the (101̄0) CrRh₅ surface (space group P6̄2m) (16.0 Å thick layer) was studied in optB88-vdW, where its density of states within about 0.2 eV of the Fermi level equals 1.410 states/eV per atom. The (11-20) surface of BaNi3 (space group R-3m) (8.1 Å film) was studied in HSE06 (remark: doubtful: the cells may be in different spin or electronic states, so their differences needn't come from the stated change), where its density of states within about 0.2 eV of the Fermi level equals 0.599 states/eV per atom. A (100)-cut slab of SrRhZn (~9 Å thick, indexed on the ordered crystal's axes) was studied in PBEsol (remark: doubtful), where its density of states within about 0.2 eV of the Fermi level equals 0.350 states/eV per atom. Within LDA, MnRhSb (space group F-43m) is found to have a density of states within about 0.2 eV of the Fermi level of 0.648 states/eV per atom, a mean Fermi velocity of 3.889 10⁵ m/s, a spin polarisation near the Fermi level of 27.34 % and a largest spin moment on one atom of 3.293 μB. the (110) HfPd₂Ag surface (space group P4/mmm) (7.2 Å thick layer) was studied in HSE12s (remark: doubtful), where its density of states within about 0.2 eV of the Fermi level equals 0.385 states/eV per atom. Within HISS, the (101) surface of Fe8Si (space group I4/mmm) (12.5 Å film) is found to have a density of states within about 0.2 eV of the Fermi level of 0.279 states/eV per atom, a spin polarisation near the Fermi level of -24.48 % and a largest spin moment on one atom of 3.189 μB. the (112̄0) ZrTiAs₂ surface (space group P6₃mc) (9.2 Å thick layer) was studied in GAM, where its density of states within about 0.2 eV of the Fermi level equals 0.683 states/eV per atom. A (0001)-cut slab of Co₂Se₃ (around 10 Å in thickness) was studied in OFR2 (remark: doubtful: the cells may differ in a second way, such as a distortion that only some of them made, so their differences needn't come from the stated change), where its density of states within about 0.2 eV of the Fermi level equals 0.615 states/eV per atom. ScTe₄ (space group P4/mcc) was studied in HSE06, where its density of states within about 0.2 eV of the Fermi level equals 0.291 states/eV per atom. Within vdW-DF-C09, the (112̄0) La₃BiS₂ surface (space group P3̄m1) (6.4 Å thick layer) is found to have a density of states within about 0.2 eV of the Fermi level of 0.444 states/eV per atom. Within r2SCAN, epsilon-W₂C is found to have a density of states within about 0.2 eV of the Fermi level of 0.548 states/eV per atom. Within r2SCAN, a (001)-cut slab of RuFeIr₃ (~10 Å thick, indexed on the ordered crystal's axes, outermost Ir replaced by Pt) (remark: doubtful) is found to have a density of states within about 0.2 eV of the Fermi level of 1.063 states/eV per atom, a spin polarisation near the Fermi level of 0.64 % and a largest spin moment on one atom of 3.038 μB. Within TM, TbTlSe₂ (space group R3̄m) is found to have a density of states within about 0.2 eV of the Fermi level of 1.514 states/eV per atom, a mean Fermi velocity of 0.499 10⁵ m/s, a spin polarisation near the Fermi level of -97.44 % and a largest spin moment on one atom of 5.721 μB. the (001) WSTe surface (space group F4̄3m) (10.2 Å thick layer) was studied in v2-sregTM, where its density of states within about 0.2 eV of the Fermi level equals 0.582 states/eV per atom. Within r2SCAN, a (001)-cut slab of Y₃Sc₂ (~8 Å slab cut parallel to {11-21} of the hexagonal parent structure, with La occupying the outermost Sc sites) is found to have a density of states within about 0.2 eV of the Fermi level of 1.624 states/eV per atom. ZrNiAuAl (space group P3̄m1) was studied in N12, where its density of states within about 0.2 eV of the Fermi level equals 0.545 states/eV per atom. Within WC, the (100) surface of NaLi2CrO4 (space group I-42m) (7.5 Å film) is found to have a density of states within about 0.2 eV of the Fermi level of 0.401 states/eV per atom, a spin polarisation near the Fermi level of 100 % and a largest spin moment on one atom of 1.283 μB. Within LDA, the (100) surface of TaW3 (space group Immm) (9.5 Å film) is found to have a density of states within about 0.2 eV of the Fermi level of 0.818 states/eV per atom. A sheet of CoTeS (space group P3m1) (2 layers) was studied in r2SCAN+rVV10, where its density of states within about 0.2 eV of the Fermi level equals 0.466 states/eV per atom. Within PBEsol, the (100) TaMo₃CN surface (space group Imm2) (4.3 Å thick layer) is found to have a density of states within about 0.2 eV of the Fermi level of 0.706 states/eV per atom. The (110) surface of Hf2CuGa (space group Fm-3m) (9.2 Å film) was studied in PBEsol, where its density of states within about 0.2 eV of the Fermi level equals 0.867 states/eV per atom. Within r2SCAN, the (110) Ta₅W₄Cu surface (space group P4/mmm) (9.1 Å thick layer) is found to have a density of states within about 0.2 eV of the Fermi level of 0.813 states/eV per atom. CoNi₃Al₃ (space group Imm2) was studied in PBEsol, where its density of states within about 0.2 eV of the Fermi level equals 0.848 states/eV per atom, its spin polarisation near the Fermi level equals -38.20 % and its largest spin moment on one atom equals 0.799 μB. Within vdW-DF-cx, the (001) TaNb₂W₈ surface (space group C2/m) (13.7 Å thick layer) is found to have a density of states within about 0.2 eV of the Fermi level of 0.740 states/eV per atom. Within optPBE-vdW, the (112̄0) Pd₂InGa surface (space group P6₃/mmc) (8.3 Å thick layer) is found to have a density of states within about 0.2 eV of the Fermi level of 0.419 states/eV per atom. the (010) CaRh₂B₂ surface (space group Fddd) (6.9 Å thick layer) was studied in r2SCAN, where its density of states within about 0.2 eV of the Fermi level equals 0.371 states/eV per atom. Within r2SCAN, the (112̄0) RhTeS₂ surface (space group R3̄m) (5.3 Å thick layer) is found to have a density of states within about 0.2 eV of the Fermi level of 0.545 states/eV per atom. the (100) La₂Cu₂O₅ surface (space group Pbam) (8.1 Å thick layer) was studied in HSE03, where its density of states within about 0.2 eV of the Fermi level equals 0.328 states/eV per atom. Within HSE06, the (110) Ti₂CO surface (space group I4₁/amd) (7.5 Å thick layer) is found to have a density of states within about 0.2 eV of the Fermi level of 0.234 states/eV per atom. TaPt (space group P4/nmm) was studied in LDA, where its density of states within about 0.2 eV of the Fermi level equals 0.492 states/eV per atom and its mean Fermi velocity equals 5.083 10⁵ m/s. Within SCAN+rVV10, the (101̄0) La₃BiSe₂ surface (space group P3̄m1) (3.8 Å thick layer) (remark: doubtful) is found to have a density of states within about 0.2 eV of the Fermi level of 0.172 states/eV per atom. MnFeHfSi2 (space group I-4m2) was studied in HLE17, where its density of states within about 0.2 eV of the Fermi level equals 0.389 states/eV per atom, its spin polarisation near the Fermi level equals 11.81 % and its largest spin moment on one atom equals 3.122 μB.